Within r2SCAN with HSE06 band edges, an antimony vacancy defect in klebelsbergite (Sb4O4(SO4)(OH)2) (4a position with (x, y, z) = (0.1, 0.41, 0.16)) is found to have a unpaired electrons (charge -2) of 1 and a unpaired electrons (charge -3) of 0.00.

Within r2SCAN with HSE06 band edges, a nitrogen-for-oxygen substitution in Ca2Mg(PO4)2·2H2O in P-1, no. 2 (2i Wyckoff site with reduced coordinates (0.07, 0.95, 0.28)) is found to have a unpaired electrons (charge +1) of 0.00, a unpaired electrons (charge 0) of 1 and a unpaired electrons (charge -1) of 0.00.

A fluorine vacancy defect in SrSb2F12 in P-1, no. 2 (2i Wyckoff site with reduced coordinates (0.44, 0.79, 0.09)) was studied in r2SCAN+rVV10 with HSE06 band edges (remark: further charges may be stable), where its unpaired electrons (charge +1) equals 0.00, its unpaired electrons (charge 0) equals 1 and its unpaired electrons (charge -1) equals 0.00.

Within r2SCAN with HSE06 band edges, a hydrogen interstitial in Ba2ZrTiO6 in Fm-3m, no. 225 (remark: further charges may be stable) is found to have a unpaired electrons (charge +1) of 0.00 and a unpaired electrons (charge 0) of 1.

Within r2SCAN with HSE06 band edges, a nitrogen self-interstitial in InGa3N4 in P3m1, no. 156 is found to have a unpaired electrons (charge +1) of 2 and a unpaired electrons (charge 0) of 1.

A barium vacancy defect in monoclinic Ba2MgSi2O7 was studied in r2SCAN with HSE06 band edges (remark: further charges may be stable), where its unpaired electrons (charge 0) equals 0.00, its unpaired electrons (charge -1) equals 1 and its unpaired electrons (charge -2) equals 0.00.

Within r2SCAN with HSE06 band edges, an oxygen self-interstitial in Na2BeSiO4 in P21/c, no. 14 is found to have a unpaired electrons (charge +1) of 1, a unpaired electrons (charge 0) of 0.00, a unpaired electrons (charge -1) of 1 and a unpaired electrons (charge -2) of 0.00.

Cd on Si's site in alpha-quartz SiO2 in P3221 was studied in r2SCAN with HSE06 band edges (remark: further charges may be stable), where its unpaired electrons (charge 0) equals 2, its unpaired electrons (charge -1) equals 1 and its unpaired electrons (charge -2) equals 0.00.